{"formula": "aqueous cleavage of the Ge-N bond of Ge(OH)3-NHGeH3 (a cluster model of germanium oxynitride) by H3PO4", "case": "3 additional explicit H₂O, etchant at 1 mol L⁻¹, associative reaction path", "xc": "LC-ωPBE-D3(BJ)/SMD//B3LYP-D4", "remark": "this method missed its lab check", "Gibbs free energy barrier at 25 °C (largest rise from the reactants or any preceding minimum) [kJ/mol]": 43.6, "log10 of the pseudo-first-order Eyring rate constant per bond in s⁻¹ at 25 °C and 1 mol/L etchant": 5.2}
{"formula": "H loss from cyclo[CH2CH2CH2CH2CH2CH2CH2CH2]* to the surface, giving cyclo[CH2CH2CH2CH2CH2CH2CH2CH]* + H*, on Rh(111)", "xc": "r2SCAN+rVV10//rev-vdW-DF2", "remark": "the same calculation in rev-vdW-DF2 missed its lab check; the slab's lower magnetic state isn't used", "ETS − EIS, with the adsorbed reactant as initial state [eV]": 0.68, "Ea,app (from the gas-phase reactant) [eV]": -0.45}
{"formula": "anatase TiO2 with 1 N for O and 1 F for O in 16 formula units", "case": "lowest arrangement found, stress-free, space group Pmm2, the ideal anatase cell's axes a ≤ b", "xc": "DFT-LDA", "remark": "the same calculation in r2SCAN+rVV10 missed its lab check", "soft-mode frequency ωs in the a direction [1/cm]": 248, "soft phonon frequency for polarization along b [1/cm]": 175, "wavenumber of the soft transverse optical phonon polarised along c [1/cm]": 340, "ratio of the soft-mode dielectric strength to the ionic permittivity along a": 0.45, "soft-mode fraction of the ionic dielectric tensor component ε_ion,bb": 0.12, "Δε_soft/ε_ion along c": 0.48}
{"formula": "Pd2Si in amorphous form", "case": "melt-quench model", "xc": "DFT (PBEsol)", "remark": "a learned potential made the glass", "separation of the closest pair of Si atoms [angstrom]": 2.41, "shortest Si–Pd nearest-neighbor distance [angstrom]": 2.29, "separation of the closest pair of Pd atoms [angstrom]": 2.62}
{"formula": "the gas-phase dissociative electron attachment e⁻ + SnMe2I2 → SnMeI2⁻ + CH3", "xc": "PBE0-D3(BJ)//ωB97X-D3(BJ)", "remark": "not checked against measurements", "0 K thermochemical threshold energy [eV]": -0.44}
{"formula": "one Mo atom adsorbed on two Ru monolayers grown pseudomorphically on Cu(111)", "xc": "r2SCAN+rVV10", "remark": "not checked against measurements; the adatom is partly embedded, or the surface buckles under it; probably depends on the cell's size; the slab's magnetism may be an artefact; the added element's arrangement is assumed", "minimum activation energy for surface diffusion by hopping [eV]": 0.588, "exchange-mechanism migration barrier of the adatom at the surface [eV]": 1.204}
{"formula": "Cu2O (red copper oxide)", "sg": "Pn-3m", "case": "germanium atom occupying a copper lattice site, Δμi = 0 for all elements, relative to the elemental phases", "xc": "r2SCAN with HSE06 band edges", "remark": "not checked against measurements", "formation energy for EF in the middle of the band gap [eV]": 0.83, "lowest-formation-energy charge state at midgap [e]": 1}
{"formula": "2L HfSe2 with antiparallel AbC-AcB stacking order", "case": "bottom-up stacking notation, uppercase anions", "xc": "rev-vdW-DF2 with spin-orbit coupling", "remark": "not checked against measurements", "calculated band gap [eV]": 0.22}
{"formula": "a-Si3N4 with 4.3 NH2/nm² and 4.3 NH/nm²", "case": "etch step (*N)3Si(NH2) + H2O(g) → (*N)3Si(OH) + NH3(g) (H2O replacing NH2), surface Si with pre-reaction bonds to N of 1.72, 1.75, 1.77 and 1.77 Å, of which the 1.72 Å one breaks, lateral cell area 1.16 nm²", "xc": "RPBE//r2SCAN+rVV10", "remark": "r2SCAN+rVV10 missed its lab check on barriers; its edge-sharing tetrahedra may be unusually reactive; one patch of a glass that a learned potential made; one site of one small amorphous model; the surface is metastable, as it has a lower form", "activation energy from the adsorbed state [eV]": 1.65, "ΔE‡ measured from the separated reactants [eV]": 1.39, "backward activation energy Ea,b (adsorbed products as reference) [eV]": 1.98}
{"formula": "Ir(MeCp)(chd) adsorbed on Ir(111) precovered with 5.6 NH per nm²", "case": "1.61 nm² cell, chd: 1,3-cyclohexadiene", "xc": "rev-vdW-DF2", "remark": "this method missed its lab check on clean surfaces; the layer has a lower arrangement that the search missed; the search may have missed a lower arrangement of the layer; it binds differently on the clean surface", "adsorption energy difference from the bare surface (positive if weaker) [eV]": 0.19}
{"formula": "a-InGaZnO4 at a low density of 5.24 g/cm³", "case": "O atom (bonded to 1 In and 2 Ga; 2.55 Å from the defect) at an O vacancy holding one H (charge -1; as H on metal; the missing O was bonded to 2 Ga and 1 Zn; nearest metals Ga at 1.4 Å, Ga at 1.4 Å, Zn at 1.9 Å, Ga at 3.8 Å and In at 3.8 Å)", "xc": "r2SCAN meta-GGA", "remark": "such values missed their lab check; a learned potential made the glass; metals trap two of the electrons, and in HSE06 such forms are almost never as stable as charge +1", "NQCC C_Q for ¹⁷O [MHz]": 5.13, "ηQ": 0.36}
{"formula": "amorphous Al2O3 with 7.2 OH/nm²", "case": "reaction O-H* + Hf(OtBu)4 → O-Hf(OtBu)3* + tBuOH (Hf(OtBu)4 = tetrakis(tert-butoxo)hafnium), A = 2.22 nm², P = 10 Pa", "xc": "transition-state theory on r2SCAN+rVV10", "remark": "not checked against measurements; one patch of a glass that a learned potential made; other bonds change too; the slab has a lower form", "Ea,des of the gaseous product at 250 °C (Arrhenius) [eV]": 0.64, "log10 of the frequency factor for desorption of the gaseous product in s⁻¹ at 250 °C": 19.1, "log10 of the first-order rate constant for desorption of the gaseous product in s⁻¹ at 250 °C": 12.9}
{"formula": "gas-phase dissociative ionization e⁻ + AsCl2(OEt) → AsCl2 + OEt⁺ (rearranged) + 2 e⁻", "xc": "ωB97M-V//ωB97X-D3(BJ)", "remark": "not checked against measurements", "0 K thermochemical threshold energy [eV]": 9.40}
{"formula": "gaseous Ru(MeCp)(dmpd)", "case": "name: (2,4-dimethylpentadienyl)(methylcyclopentadienyl)ruthenium", "xc": "ωB97M-V//ωB97X-D3(BJ)", "remark": "the ion is at best metastable", "Ru(4d) character of the attached electron's orbital in the anion's rearranged structure [%]": 49, "C(2p) character of the attached electron's orbital in the anion's rearranged structure [%]": 38, "Ru(5s) character of the attached electron's orbital in the anion's rearranged structure [%]": 6, "root-mean-square (RMS) radius of the attached electron's orbital in the structurally rearranged anion [angstrom]": 2.0}
{"formula": "hydroxylated monoclinic ZrO2(-111), with 4.5 bridging OH per nm²", "case": "reaction [C6H6N]* + MoCl5 → Cl* + [C6H6N]MoCl4 at a full inhibitor layer of aniline (bound by aniline + OH* → C6H6N* + H2O; 2.3 per nm²), less one molecule per cell,, 1.33 nm² cell", "xc": "rev-vdW-DF2//r2SCAN+rVV10", "remark": "not checked against measurements; in the adsorbed product the ligand only bridges to the surface; other bonds change too", "reaction energy to the adsorbed products, relative to the separated reactants [eV]": -1.74}
{"formula": "Si dangling bond (backed by two N and one O) with added SH near the interface of Si4O5N2 on Si(001)", "case": "1.9 Å into the a-Si4O5N2 from interface 1", "xc": "r2SCAN meta-GGA", "remark": "one site in one model; this method missed its lab check", "bond length S-H (q = 0) [angstrom]": 1.347, "harmonic S-H stretch wavenumber, charge state 0 [1/cm]": 2648, "anharmonic sulfur-hydrogen stretching wavenumber, charge 0 [1/cm]": 2550, "harmonic S–D stretching frequency, charge state 0 [1/cm]": 1901, "anharmonic S-D LVM wavenumber, q = 0 [1/cm]": 1851}
{"formula": "gaseous RuH(MeCp)", "xc": "ωB97X-D3(BJ)", "permanent electric dipole moment (μ) [D]": 2.43}
{"formula": "Si(111) whose top-layer Si atoms each carry one H", "case": "etch step (*Si)GeI3 + HF(g) → *SiH + GeI3F(g) (HF breaking the last Ge-Si back bond), 1.15 nm² slab cell", "xc": "r2SCAN+rVV10", "remark": "not checked against measurements", "energy of adsorption before the reaction step (negative if bound) [eV]": -0.27, "reaction energy ΔE = E(separated products) − E(separated reactants) [eV]": 0.16, "ΔE_rxn (separated reactants → adsorbed products, before desorption) [eV]": -0.16, "desorption energy of the gaseous reaction product [eV]": 0.32}
{"formula": "methyl-functionalized amorphous SiO2 (model of SiOCH) with 2.8 Si-CH3/nm² and 1.4 OH/nm²", "case": "MoO2Cl2 adsorbed on a full inhibitor layer of butylphosphonic acid (bound by BuPO3H2 + OH* → PC4H10O3* + H2O; 0.7 per nm²), A = 1.45 nm², P = 10 Pa", "xc": "transition-state theory on HSE06-D3(BJ)//r2SCAN+rVV10", "remark": "not checked against measurements; one patch of a glass that a learned potential made; the slab may have a lower form; with estimated vibrations", "log10 of the equilibrium site occupancy (fraction of sites) by the intact molecule at 400 °C, neglecting reactions": -6.0}
{"formula": "non-crystalline In–Ga–Zn oxide with [In]:[Ga]:[Zn] = 1:1:4", "case": "Zn atom (neighbours O at 1.93, 1.93 and 2.04 Å; nearest metal Zn at 2.95 Å; 1.99 Å from the defect) at an O vacancy (charge +1; the missing O was bonded to 2 In and 2 Zn; nearest metals In at 1.7 Å, Zn at 2.0 Å, Zn at 2.3 Å, Ga at 3.0 Å and In at 3.1 Å)", "xc": "HSE06 on r2SCAN geometries", "remark": "not checked against measurements; a learned potential made the glass; the isotropic part lacks core polarization; this form is never the stable one in HSE06", "isotropic ⁶⁷Zn hyperfine coupling constant [MHz]": 70.3, "principal value of A(⁶⁷Zn) with the smallest magnitude [MHz]": 63.9, "principal ⁶⁷Zn HFCC (middle in magnitude) [MHz]": 65.1, "principal ⁶⁷Zn HFCC (largest in magnitude) [MHz]": 81.8}
{"formula": "HCOO/W(110)", "xc": "rev-vdW-DF2", "remark": "this method missed its lab check", "formation energy referenced to gas-phase H2O, CH4 and H2 [eV]": -0.20}
{"formula": "BCl3/Ni(111)", "xc": "rev-vdW-DF2", "minimum adsorbate–surface Cl–Ni distance [angstrom]": 2.32, "minimum adsorbate–surface B–Ni distance [angstrom]": 2.18, "d_Cl–B of the adsorbed species [angstrom]": 1.90}
{"formula": "I substituting for N in free-standing single-layer h-BN", "xc": "r2SCAN+rVV10 + spin-orbit coupling", "remark": "the conduction band edge is a weakly bound state; such values missed their lab check", "(+/2+) charge transition level below the CBM [eV]": 6.31, "(0/+) charge transition level below the CBM [eV]": 5.34, "(-/0) charge transition level below the CBM [eV]": 0.60}
{"formula": "elementary step SiFI3* + * → SiFI2* + I* on NiSi2(111) with Si termination", "xc": "optB88-vdW//rev-vdW-DF2", "remark": "the same calculation in rev-vdW-DF2 missed its lab check; the saddle is mainly another motion than the bond's breaking", "ETS − EIS, with the adsorbed reactant as initial state [eV]": 0.23, "Ea,app (from the gas-phase reactant) [eV]": -0.58}